a single Mo adatom on one layer of pseudomorphic Ir on Cu(111) | transition-state theory on r2SCAN+rVV10 (remark: not checked against measurements; the added element's arrangement is assumed; the prefactor is assumed, and may be tenfold off) | rate constant k_ex(25 °C) per path for exchange with a surface atom: 7.5 s⁻¹ | rate constant k_ex(100 °C) per path for exchange with a surface atom: 2300 s⁻¹ | rate constant k_ex(250 °C) per path for exchange with a surface atom: 1.8e+06 s⁻¹ | rate constant k_ex(400 °C) per path for exchange with a surface atom: 7.4e+07 s⁻¹
isolated Mo_ad on Al(111) (biaxial tension, ε = 3%) | transition-state theory on RPBE with r2SCAN+rVV10's prefactor (remark: not checked against measurements; functionals disagree on its spin; the prefactor is assumed, and may be tenfold off; only a scale, as the barrier is under 3 kT) | rate constant k_ex(250 °C) per path for exchange with a surface atom: 9.7e+11 s⁻¹ | rate constant k_ex(400 °C) per path for exchange with a surface atom: 1.6e+12 s⁻¹
individual Os atom on the (100) surface of W | transition-state theory on PBEsol with r2SCAN+rVV10's prefactor (remark: the same calculation in r2SCAN+rVV10 missed its lab check on barriers; the prefactor is assumed, and may be tenfold off) | rate constant k_ex(25 °C) per path for exchange with a surface atom: 7.8e-17 s⁻¹ | rate constant k_ex(100 °C) per path for exchange with a surface atom: 4e-11 s⁻¹ | rate constant k_ex(250 °C) per path for exchange with a surface atom: 0.00013 s⁻¹ | rate constant k_ex(400 °C) per path for exchange with a surface atom: 0.52 s⁻¹